DFT results

## antipolar orthorhombic (Pbca) ZrO2 with Be on 3.12% of the cation sites and compensating vacancies on 1.56% of the O sites, clamped to the polar phase's (111) plane at -2% biaxial strain, in its own lowest orientation, one quasi-random Zr31BeO63 cell
HSE06 on r2SCAN+rVV10 geometries results
remark: not checked against measurements
energy relative to the polar Pca21 film: -20.3 meV per formula unit

## wurtzite ZnO (P63mc), Cu on Zn's site next to a vacancy of Zn, net spin 3 μB at charge 0 and 2 μB at charge -1
DD-r2SCAN results
remark: a lower electronic state was found; such values missed their lab check
vertical emission energy if radiative (electron capture at charge 0): 1.09 eV
vertical photoionization energy (electron release from charge -1): 2.84 eV
vertical emission energy if radiative (hole capture at charge -1): 0.51 eV
vertical photoionization energy (hole release from charge 0): 2.26 eV

## non-crystalline In-Zn oxide of metal composition In:Zn = 1:1, O atom (neighbours Zn at 1.90 Å (which has 4 O), Zn at 1.92 Å (3 O), In at 2.22 Å (5 O), Zn at 2.27 Å (5 O); 3.02 Å from the defect) at interstitial H (charge -1; as H on metal; nearest metals Zn at 1.6 Å, Zn at 1.6 Å, In at 2.9 Å, In at 2.9 Å and In at 3.2 Å)
HSE06 on r2SCAN geometries results
remark: such values missed their lab check; a learned potential made the glass; usually not the lowest form at this charge; includes a lasting rearrangement of the glass
quadrupole coupling C_Q of ¹⁷O: 2.40 MHz
field-gradient asymmetry η: 0.58

## non-crystalline In-Ga oxide of metal composition In:Ga = 1:1, O atom (bonded to 2 In and 2 Ga; 2.79 Å from the defect) at interstitial H (charge +1; as a hydroxyl; nearest metals Ga at 2.4 Å, Ga at 2.7 Å, In at 2.8 Å, In at 2.8 Å and In at 2.8 Å)
r2SCAN results
remark: not checked against measurements; a learned potential made the glass; without the cell's charged background, about 0.2 eV higher per unit of positive charge; with the core hole its sign may differ
initial-state O 1s binding-energy shift (relative to its element's mean in the defect-free film): 0.63 eV
initial-state O 1s binding-energy shift (relative to the same atom without the defect): 0.16 eV

## a-LaAlO3, reaction Al-O + CH3OH → Al-OCH3 + H-O of one molecule with one Al-O bond, at one 1.78 Å bond picked for a low transition state and for a low product, with the attacked Al bonded to 4 O, and the leaving O to 3 Al and 1 La at angles of 91°, 92° and 175° to the bond
r2SCAN+rVV10 results
remark: barely checked against measurements; a learned potential made the glass; other bonds change too; probably about 0.2 eV too low, to judge by coupled cluster on molecules; the search is unsure in glasses with a metal; the attacked bond doesn't fully break
transition-state energy (relative to the free gas and the empty glass): 0.46 eV
activation barrier (from the molecule's lowest state beside the bond): 0.41 eV

## clean NiSi(010) surface (indexed in Pnma with b as the shortest axis), C atom (bonded to H, N and C, and to Si of the surface) of intact adsorbed pyrrole, surface concentration Γ = 0.89 nm⁻²
PBEsol ΔSCF on r2SCAN+rVV10 geometries results
remark: not checked against measurements; the thin slab distorts; the surface is metastable, as it has a lower form
core-level C 1s binding-energy shift (relative to C bonded to H, N and C in gaseous pyrrole, after adding the adsorbate-free surface's work function): -0.58 eV

## zinc-blende GaAs (F-43m), Be on Ga's site, charge -1, atom: Ga with 4 As at 2.45 to 2.47 Å, 3.9 Å from the defect
r2SCAN results
Bader charge of Ga (ground state): 0.66 e
change in the Bader charge of Ga (from the perfect crystal): -0.01 e

## reaction Mo(C6H6)2* → Mo(cyclo[CCHCHCHCHCH])(C6H6)* + H* on Mo(110) precovered with 9.1 NH per nm², A = 1.75 nm²
harmonic transition-state theory on optB88-vdW//rev-vdW-DF2 results
remark: the same calculation in rev-vdW-DF2 missed its lab check on clean surfaces' barriers; the layer has a lower arrangement that the search missed; the barrier may be too high, as the path starts above the reactants' lowest state; the layer rearranges into a higher form than its reference, and a lower one may exist; any barrier to entering the layer is left out; may be too fast, as any rise to the separated fragments isn't counted
log10 of the reaction probability per collision from the gas (300 °C, if the layer doesn't block it): -0.2

## α-cristobalite SiO2(101) with 4.9 single silanols per nm², band of the bend of OH bonded to Si (mixed with the motion of the slab's own bonds; Si-O stretch of OH bonded to Si; the lower in wavenumber of 2 such; 2 modes per cell) at the reacting site before the step O-HfCl3* + N2H4 → O-HfCl2(NHNH2)* + HCl (earlier: HfCl4 binds at O-H and loses Cl as HCl), 1.6 nm² cell
PBEsol results
remark: such values missed their lab check in r2SCAN+rVV10; less sure, as it couples to atoms that were held
harmonic wavenumber (intensity-weighted mean): 847 cm-1

## non-crystalline In-Ga oxide of metal composition In:Ga = 2:1, O atom (bonded to 4 In; 2.59 Å from the defect) at an O vacancy holding two H (charge 0; as two H on metals; the missing O was bonded to 4 In; nearest metals In at 2.2 Å, In at 2.2 Å, In at 2.3 Å, In at 2.4 Å and Ga at 3.7 Å)
HSE06 on r2SCAN geometries results
remark: such values missed their lab check; a learned potential made the glass
quadrupole coupling C_Q of ¹⁷O: 2.42 MHz

## a single Mo adatom on Si(111), with one F on each top Si atom
rev-vdW-DF2 results
remark: the same calculation in r2SCAN+rVV10 missed its lab check on barriers; a lower route may have been missed; the adatom is metastable, as it's lower once it enters or rearranges the surface; it may sink or react before it hops; assumes that the spin changes freely along the path; functionals disagree on its spin; an idealized termination
hopping diffusion barrier in the easiest direction: 1.445 eV

## hydroxylated α-Al2O3 (0001) with a bridging OH density of 15.3 nm⁻², reaction O-AlMeCl* + O → O-AlCl(CH2)* + OH (hydrogen abstraction by a radical; following O-H* + AlMe2Cl → O-AlMeCl* + CH4; the grafted Al is bonded to one O and two OH of the surface), simulation cell of area 1.37 nm²
transition-state theory on r2SCAN+rVV10 results
remark: not checked against measurements
log10 of the rate constant of crossing the barrier in s⁻¹ (from the adsorbed state, 100 °C): 10.4
log10 of the rate constant of crossing the barrier in s⁻¹ (from the adsorbed state, 200 °C): 10.9
log10 of the rate constant of crossing the barrier in s⁻¹ (from the adsorbed state, 300 °C): 11.3
log10 of the rate constant of crossing the barrier in s⁻¹ (from the adsorbed state, 400 °C): 11.5

## B-niobium pentoxide (C2/c), substitutional cerium on the niobium site
r2SCAN with HSE06 band edges results
remark: such peaks were too low in GaN; not checked against measurements
emission peak if radiative (electron capture at charge 0): 2.04 eV

## reaction Si3H8* → SiH3SiH2* + SiH3* on Si-terminated IrSi(011) (axes b < a < c) precovered with 5.1 F per nm², A = 1.57 nm²
RPBE//rev-vdW-DF2 results
remark: an adsorbed state may be short-lived; it may split as it lands; the surface itself rearranges; only an estimate, as no saddle converged; further bonds break past the saddle; the reactant is unbound in this method, so this means little
activation barrier from the adsorbed reactant: 0.55 eV

## 5-layer MoSe2 stacked as AbA BcB CaC AbA CaC (anion sites upper case, cation sites lower case), registry given bottom first, anions in caps
optB86b-vdW results
remark: not checked against measurements; sensitive to the choice of valence shells
spacing between the facing atomic planes of layers 1 and 2 (from the bottom): 3.167 Å
spacing between the facing atomic planes of layers 2 and 3 (from the bottom): 3.168 Å
spacing between the facing atomic planes of layers 3 and 4 (from the bottom): 3.167 Å
spacing between the facing atomic planes of layers 4 and 5 (from the bottom): 3.166 Å

## exit-channel complex of the protolysis RuHF4(g) + H2(g) → RuH2F3(g) + HF(g), quartet state
PW6B95-D3(BJ)//ωB97X-D3(BJ) (ωB97X-V for some structures) results
remark: not checked against measurements
enthalpy at 298 K relative to the separated reactants: 87.5 kJ/mol

## clean (-111) surface of ZrO2 in the monoclinic phase, band of the Mo-O stretch of O bonded to Mo and Zr (the higher in wavenumber of 2 such; one mode per cell) at the reacting site after the step MoO2Cl2 → MoO2Cl* + Cl*, simulation cell of 1.3 nm²
rev-vdW-DF2 results
remark: such values missed their lab check in r2SCAN+rVV10; the product may have lower forms
harmonic wavenumber: 899 cm-1

## •In≡P2O dangling bond with an added H, near the Al2O3/InP(001) interface with In termination, interface 2: InP(001)/Al2O3, lower InP face, cation termination, 0.3 Å into InP
r2SCAN results
remark: one site in one model; the defect moves or rebonds away from this site; a lower structure may be missing; a form with H as a separate proton is probably lower; not checked against measurements
binding energy (positive if bound) relative to interstitial H 9.1 Å into the InP (Fermi level at the VBM of InP): -0.48 eV

## amorphous In-Ga-Zn oxide (In:Ga:Zn = 1:3:2), O atom (neighbours Ga at 1.88 Å (which has 4 O), Ga at 1.90 Å (3 O), Ga at 1.91 Å (4 O); 1.79 Å from the defect) at an O vacancy (charge +1; the missing O was bonded to 3 Ga; nearest metals Ga at 2.1 Å, Ga at 2.5 Å, Ga at 2.6 Å, Zn at 2.7 Å and Ga at 3.5 Å)
LAK on r2SCAN geometries results
remark: a learned potential made the glass; this form is never the stable one in HSE06
net s spin on the atom (in its PAW sphere): 0.009 electrons
net p spin on the atom (in its PAW sphere): 0.060 electrons

## ordered In0.25Al0.75As (P-43m), substitutional sodium on the aluminum site, atomically ordered alloy
r2SCAN results
Bader charge of the Na atom (defect charge 0): 0.79 e
Bader charge of the Na atom (defect charge -2): 0.79 e

## zirconium silicate (I41/amd), complex formed by substitutional nitrogen on the oxygen site and substitutional nitrogen on the oxygen site, defect charge +1, electron spin 1/2, point symmetry ~C1
DD-PBE0 on HSE06 geometries results
remark: a lower, rearranged state exists
net spin on all the N atoms: 0.84 electrons
net spin on all the O atoms: 0.08 electrons
net spin on all the Si atoms: 0.04 electrons
net spin on all the Zr atoms: 0.04 electrons

## non-crystalline In-Ga oxide of metal composition In:Ga = 1:5, O atom (bonded to 1 In and 3 Ga at 1.90 to 2.26 Å), pristine structure from quench run 7
LAK on r2SCAN geometries results
remark: such values missed their lab check; a learned potential made the glass; the sign means little, as η is near 1
quadrupole coupling C_Q of ¹⁷O: -2.41 MHz

## bare Cu(111), C atom (in C11H10Co2O5; bonded to O and Co) of the adsorbed product of the step CCTBA → CO* + C11H10Co2O5* (CCTBA dissociates at its Co-C bond), coverage 1.14 per nm²
r2SCAN ΔSCF on r2SCAN+rVV10 geometries results
remark: not checked against measurements; the product may have lower forms
core-level C 1s binding-energy shift (relative to C bonded to O and Co in gaseous CCTBA, a mean over 6 such atoms, after adding the adsorbate-free surface's work function): -1.83 eV
initial-state part of the C 1s shift (relative to C bonded to O and Co in gaseous CCTBA, a mean over 6 such atoms, after adding the adsorbate-free surface's work function): 0.42 eV
final-state (screening) part of the C 1s shift (relative to C bonded to O and Co in gaseous CCTBA, a mean over 6 such atoms, after adding the adsorbate-free surface's work function): -2.25 eV

## molybdenum phosphide (P-6m2), migration of the chlorine interstitial, chlorine substitutes for and ejects a lattice phosphorus atom during migration, along [001], where diffusion is fastest, exposed to HCl and H2 at 1 bar each, hypothetical dilute solid solution with no compound formed
r2SCAN+rVV10 + harmonic transition-state theory on rescaled r2SCAN geometries and vibrations results
remark: not checked against measurements; the small cell strains the saddle, raising its energy; one saddle of the network is mostly a move of host atoms, with an assumed prefactor; reaching this path from the most stable site may cost more
log10 of the permeability in atoms/(m s) (100 °C): -117.7
log10 of the permeability in atoms/(m s) (400 °C): -57.4
log10 of the permeability in atoms/(m s) (800 °C): -29.3

## the transition state of the gas-phase ligand exchange Pt(acac)2 + SiH(CH3)3 → PtH(acac) + Si(CH3)3(OC(CH3)(CHC(CH3)(O))), singlet path, step 2 of 2; acac: acetylacetonate
ωB97X-D3(BJ) results
magnitude of the imaginary frequency: 92 cm-1
Pt-Si distance (additional bond between the two reactants): 2.66 Å
Pt-Si Mayer bond order (additional bond between the two reactants): 0.46
total Hirshfeld charge on the first reactant's atoms: 0.05 e

## Zn6 cluster on Ti(0001), most stable three-dimensional or standing geometry
PBEsol results
remark: the program warned about an electronic state; the slab's magnetism may be an artefact
shortest Zn-Zn distance within the cluster: 2.51 Å
shortest distance to a surface Ti atom: 2.59 Å
net Hirshfeld spin moment on the cluster: 0.0 μB
adhesion energy against the free cluster frozen in this shape (positive if bound): 9.42 eV

## HfO2(-111) (monoclinic, hydroxylated, 2.3 terminal OH + 2.3 bridging OH + 2.3 H2O per nm²), surface Hf atom (bonded to 6 O, and to O of the adsorbate; 1.9 Å below the adsorbate-free surface's top heavy atom) beside reacted acetylacetone (enol) (split into C5H7O2 (on Hf) and H (on O)), surface concentration Γ = 0.76 nm⁻²
PBEsol ΔSCF on r2SCAN+rVV10 geometries results
remark: its lab check passed, but had no case like this; other products may be lower; less sure for a transition metal in a compound
core-level Hf 4f7/2 binding-energy shift (relative to the substrate's own line): 0.27 eV

## HBr on Al-terminated Al3Ta(110) with 7.2 Br atoms per nm² preadsorbed, A = 1.4 nm²
optB88-vdW//rev-vdW-DF2 results
remark: the same calculation in rev-vdW-DF2 missed its lab check on clean surfaces; the surface itself rearranges; the layer has a lower arrangement that the search missed; may include a further rebuilding of the surface
adsorption energy (negative if bound): -0.28 eV
change in adsorption energy from the clean surface (positive if weaker): 0.05 eV

## nickel disilicide (Fm-3m), rhodium at an interstitial site
optB86b-vdW on r2SCAN geometries results
remark: not checked against measurements; it pushes an atom of Ni off its site
solution energy (against bulk Rh): 0.20 eV

## gas-phase protolysis Pt(CH3O)(CH3)2Cp + CH3OH → Pt(CH3O)2(CH3)Cp + CH4
ωB97M-V//ωB97X-D3(BJ) results
remark: this method missed its lab check on transition metals' reaction enthalpies
reaction enthalpy at 298 K: 33.6 kJ/mol
Gibbs energy of reaction at 100 °C and 1 bar: 47.0 kJ/mol
Gibbs energy of reaction at 200 °C and 1 bar: 50.6 kJ/mol
Gibbs energy of reaction at 300 °C and 1 bar: 54.2 kJ/mol
Gibbs energy of reaction at 400 °C and 1 bar: 57.8 kJ/mol

## surface reaction CO(ads) → C(ads) + O(ads) on Ir(111) with CO preadsorbed at a coverage of 7.8 nm⁻², A = 1.03 nm²
rev-vdW-DF2 results
remark: not checked against measurements; the layer rearranges into a higher form than its reference, and a lower one may exist
reaction energy (each species adsorbed separately): 1.41 eV

## monoclinic HfO2(001) on amorphous SiO2, Hf atom (bonded to 7 O at 2.02 to 2.31 Å; 6.5 Å from the defect's centre; 4.1 Å into the monoclinic HfO2 from the interface) at interstitial H (charge +1; 0.2 Å into the monoclinic HfO2 from the interface) in a stack
HSE06 results
remark: one small model of the interface
intrinsic-atomic-orbital (IAO) charge of Hf (ground state): 1.56 e